DFT results

We ran DFT-r2SCAN on A15 Cr₃Rh (+0.5% biaxial strain in the (001) plane) and found that its volume is 12.2 Å³/atom.
We ran mBEEF on CdSiCl₆ (space group R-3) and found that its volume is 23.2 Å³/atom.